Computed values

Calculations on Nb<sub>3</sub>AlN<sub>4</sub> in P-6m2, No. 187 with DFT-PBE yield a mass density of 7.142 g/cm³, a mean nearest-neighbour (NN) spacing of 2.190 Å, a lattice parameter a of 2.943 Å, a lattice constant c of 11.22 Å and a ⟨d<sub>NN</sub>⟩ (Al site, 6-fold coordination) of 2.128 Å.
With DFT-PBEsol, we obtain for CdIn2SnSb4 in Cm (+0.75% biaxial strain in the (001) plane) a strain energy of 0.757 meV/atom and an average in-plane stress (tensile positive) of 0.487 GPa.